With GGA-PBEsol, we obtain for Y2AgAuTi4O12 (Pm) (remark: doubtful) a directional harmonic mean hole mass ⟨1/mh*⟩⁻¹ of 5.525 mₑ.